Calculated properties

At the r2SCAN+rVV10 level, SbTe5 in P2/m, No. 10 shows an average Bader volume of Sb of 26.0 Å³ and an average Bader volume of Te of 32.8 Å³.
According to r²SCAN, ZrNi2In5 in I4/mmm has an average Bader volume of Zr of 17.6 Å³, an average Bader volume of Ni of 14.2 Å³ and an average Bader volume of In of 20.7 Å³.
According to r2SCAN+U, RbNi4(PO4)3 in Pnnm has an average Bader volume of Rb of 24.6 Å³, an average Bader volume of Ni of 9.5 Å³, an average Bader volume of P of 2.8 Å³ and an average Bader volume of O of 14.0 Å³.
At the r2SCAN+rVV10 level, Ba3Zn2Sb4 in C2/m shows an average Bader volume of Ba of 28.8 Å³, an average Bader volume of Zn of 18.9 Å³ and an average Bader volume of Sb of 40.5 Å³.
According to r²SCAN, Nb4Ag2O11 in Cc, No. 9 has an average Bader volume of Ag of 19.0 Å³, an average Bader volume of Nb of 8.9 Å³ and an average Bader volume of O of 12.2 Å³.
At the r²SCAN level, Zr6MoAg in I4/mmm shows an average Bader volume of Zr of 20.4 Å³, an average Bader volume of Mo of 24.7 Å³ and an average Bader volume of Ag of 22.4 Å³.
According to r²SCAN, SnGaCuNiLa in P4/nmm, No. 129 has an average Bader volume of La of 22.1 Å³, an average Bader volume of Ni of 17.0 Å³, an average Bader volume of Cu of 16.6 Å³, an average Bader volume of Ga of 18.6 Å³ and an average Bader volume of Sn of 22.0 Å³.
At the r²SCAN level, Sc3ZrAg2 in P4/mmm shows an average Bader volume of Sc of 13.1 Å³, an average Bader volume of Zr of 32.0 Å³ and an average Bader volume of Ag of 27.9 Å³.
At the r²SCAN level, Mg3BaSi2 in C2/m, No. 12 shows an average Bader volume of Ba of 28.3 Å³, an average Bader volume of Mg of 8.3 Å³ and an average Bader volume of Si of 45.7 Å³.
According to r2SCAN+rVV10, IrLa4NSe2 in P2/m, No. 10 has an average Bader volume of La of 22.1 Å³, an average Bader volume of Ir of 31.4 Å³, an average Bader volume of N of 19.1 Å³ and an average Bader volume of Se of 32.5 Å³.
At the r²SCAN level, SnHf2P in R3m, No. 160 shows an average Bader volume of Hf of 15.6 Å³, an average Bader volume of Sn of 29.1 Å³ and an average Bader volume of P of 21.5 Å³.
According to r²SCAN, Ni8ScP2 in C2/m, No. 12 has an average Bader volume of Sc of 10.5 Å³, an average Bader volume of Ni of 11.3 Å³ and an average Bader volume of P of 13.4 Å³.
According to r2SCAN+U, TiMg30CuO32 in P4/mmm, No. 123 has an average Bader volume of Cu of 10.6 Å³, an average Bader volume of Mg of 4.5 Å³, an average Bader volume of Ti of 7.8 Å³ and an average Bader volume of O of 14.0 Å³.
According to r²SCAN, ordered Rb0.5Na0.5RuO4 in P2/c, No. 13 has an average Bader volume of Rb of 26.2 Å³, an average Bader volume of Na of 8.9 Å³, an average Bader volume of Ru of 11.7 Å³ and an average Bader volume of O of 17.4 Å³.
According to r²SCAN, Sn3PtCa4 in Pmm2, No. 25 has an average Bader volume of Ca of 15.9 Å³, an average Bader volume of Pt of 40.4 Å³ and an average Bader volume of Sn of 42.3 Å³.
According to r2SCAN+rVV10, GdHBrF in R-3m, No. 166 has an average Bader volume of Gd of 14.8 Å³, an average Bader volume of H of 7.9 Å³, an average Bader volume of Br of 33.5 Å³ and an average Bader volume of F of 11.3 Å³.
At the r2SCAN+rVV10 level, C13H12O2S2 in P-1, No. 2 shows an average Bader volume of C of 11.3 Å³, an average Bader volume of H of 6.2 Å³, an average Bader volume of O of 18.0 Å³ and an average Bader volume of S of 16.4 Å³.
According to r2SCAN+U, MoW2YO8 in P2/c, No. 13 has an average Bader volume of Y of 12.2 Å³, an average Bader volume of W of 9.9 Å³, an average Bader volume of Mo of 12.7 Å³ and an average Bader volume of O of 12.9 Å³.
At the r²SCAN level, Al3Cu3Ni2 in P-1, No. 2 shows an average Bader volume of Ni of 16.4 Å³, an average Bader volume of Cu of 14.6 Å³ and an average Bader volume of Al of 6.5 Å³.
According to r²SCAN, Au2RuLa6O in P2_1/c, No. 14 has an average Bader volume of La of 26.6 Å³, an average Bader volume of Ru of 29.1 Å³, an average Bader volume of Au of 37.3 Å³ and an average Bader volume of O of 14.5 Å³.
At the r2SCAN+rVV10 level, PbCa3Po4 in Pmmm, No. 47 shows an average Bader volume of Ca of 15.5 Å³, an average Bader volume of Pb of 28.2 Å³ and an average Bader volume of Po of 51.3 Å³.
At the r2SCAN+rVV10 level, Y4Sb2PS in P2/m, No. 10 shows an average Bader volume of Y of 16.0 Å³, an average Bader volume of Sb of 39.2 Å³, an average Bader volume of P of 32.2 Å³ and an average Bader volume of S of 29.6 Å³.
According to r2SCAN+rVV10, MgN2H6Br2 in Pnma, No. 62 has an average Bader volume of Mg of 5.6 Å³, an average Bader volume of N of 16.5 Å³, an average Bader volume of H of 3.8 Å³ and an average Bader volume of Br of 37.9 Å³.
According to r2SCAN+rVV10, InFr5Cl6 in C2/m, No. 12 has an average Bader volume of Fr of 44.6 Å³, an average Bader volume of In of 34.3 Å³ and an average Bader volume of Cl of 38.3 Å³.